α-ThSi2-type calcium disilicide, (2 1 3)-oriented surface; r2SCAN; vacuum work function 3.43 eV
ZrPtZn2 in Fm-3m, (110) surface; r2SCAN; vacuum work function 4.38 eV